{"compound": "rhombohedral NiPd₅", "space_group": "R32", "method": "MEAM (force field)", "lowest optical phonon at the zone centre (negative if imaginary) [cm⁻¹]": 90.24}
{"compound": "cubic SnTe₂", "space_group": "Pa3̄", "system": "Se on the Te site (SeTe), 1 out of 16", "method": "HSE06 hybrid DFT", "remark": "doubtful: it includes the strain energy of another functional's geometry", "substitution energy [eV]": -0.10}